Calculated properties

1. orthorhombic SrCa₅Zn₆ (010) surface (Cmmm), 7.8 Å thick: PBEsol electronic density of states near the Fermi level (within about 0.2 eV) 0.894 states/eV per atom